Simulation summary

HfTiWC3 (Imm2); r²SCAN; calculated E_gap: 0.0 eV
η-carbide-type Zr3Zn3O; r²SCAN; calculated E_gap: 0.0 eV
orthorhombic Ti2GeO6 (Fddd); HSE; calculated E_gap: 4.1 eV
monoclinic Li2V4O11 (C2/m); r2SCAN+U+rVV10; calculated E_gap: 2.8 eV